Computed values

crystal; system; theory; net magnetic moment μ [Bohr magnetons per atom]
vanadium disulfide; freestanding sheet; DFT (PBEsol); 0.22